Calculated properties

## In3Ga2P3Bi2 (space group No. 160)
GGA-PBEsol results
density of states within about 0.2 eV of the Fermi energy: 0.213 states/eV per atom

## Sc2Ag3 (space group No. 139), P = 7.5 GPa
MS2 results
density of states within about 0.2 eV of the Fermi energy: 0.583 states/eV per atom

## W2VMoC4 (space group No. 160)
HSE results
density of states within about 0.2 eV of the Fermi energy: 0.478 states/eV per atom

## RuSn2 (space group I4/mcm), +2% biaxial strain in the (110) plane, other dimensions held
BEEF-vdW results
density of states within about 0.2 eV of the Fermi energy: 0.730 states/eV per atom
strain energy per atom: 11.85 meV atom⁻¹
average in-plane stress (tensile positive): 4.482 GPa

## VTi2Se6 (space group R-3), on the lattice of SnTi2Se6
HSE06+D3(BJ) results
density of states within about 0.2 eV of the Fermi energy: 0.150 states/eV per atom
spin polarisation of the electronic states near the Fermi level: 80.61 %
largest local magnetic moment (spin contribution): 1.227 μB

## Rb3O4F (space group I4/mmm)
MS-B86bl results
density of states within about 0.2 eV of the Fermi energy: 1.746 states/eV per atom

## MgY2Ni2 (space group No. 71), P = 1.5 GPa
r²SCAN results
density of states within about 0.2 eV of the Fermi energy: 0.707 states/eV per atom

## La2TiNbGe2 (space group No. 115), ε_biax = +2% in the (001) plane
TM results
remark: doubtful: the cell isn't fully relaxed
density of states within about 0.2 eV of the Fermi energy: 1.083 states/eV per atom
strain energy per atom: 7.320 meV atom⁻¹
average in-plane stress (tensile positive): 2.137 GPa

## Ta2Mo3C2N3 (space group No. 187)
HSE results
density of states within about 0.2 eV of the Fermi energy: 0.182 states/eV per atom

## Ta4Nb4MnFe (space group No. 65), +2.4% [010] uniaxial strain, lateral dimensions fixed
vdW-DF-cx results
density of states within about 0.2 eV of the Fermi energy: 0.796 states/eV per atom

## In2SnBi2 (space group No. 12)
GGA-PBEsol results
remark: doubtful
density of states within about 0.2 eV of the Fermi energy: 0.468 states/eV per atom

## YAg2 (space group No. 139)
optPBE-vdW results
density of states within about 0.2 eV of the Fermi energy: 0.428 states/eV per atom
average electron speed at the Fermi level: 5.670 10⁵ m/s
intraband plasma frequency ωp (isotropic average): 4.508 eV
in-plane Drude plasma frequency: 4.677 eV
unscreened plasma frequency along c: 4.151 eV
orientation-averaged ρλ product: 15.82 10⁻¹⁶ Ω m²

## Pt (space group No. 225)
optB86b-vdW results
density of states within about 0.2 eV of the Fermi energy: 1.859 states/eV per atom
average electron speed at the Fermi level: 4.132 10⁵ m/s
intraband plasma frequency ωp (isotropic average): 8.628 eV
orientation-averaged ρλ product: 3.541 10⁻¹⁶ Ω m²
expt.: plasma energy 6.6 eV (300 K, infrared Drude fit)

## FeCr2S4 (space group C2/m)
OFR2 results
density of states within about 0.2 eV of the Fermi energy: 0.683 states/eV per atom

## CoSe2 (space group No. 58), in the unit cell of CoTe2
GGA-PBEsol results
remark: doubtful
density of states within about 0.2 eV of the Fermi energy: 0.596 states/eV per atom

## ScTiRh (space group No. 129), in the unit cell of ScTiCu
DFT-LDA results
density of states within about 0.2 eV of the Fermi energy: 1.125 states/eV per atom